* Bi1 O1 S2 Sb1, 2D sheet: r2SCAN ΔE_mix vs. isostructural 2D Sb2OS2 and 2D Bi2OS2 3.941 meV/atom
* Bi3SbO2S4, sheet: SevenNet-l3i5 (machine-learned potential) ΔE_mix vs. isostructural 2D Sb2OS2 and 2D Bi2OS2 -30.29 meV/atom
* Bi1 O2 S4 Sb3, 2D sheet: SCAN (remark: doubtful: it includes the strain energy of another functional's geometry) ΔE_mix vs. isostructural 2D Sb2OS2 and 2D Bi2OS2 27.88 meV/atom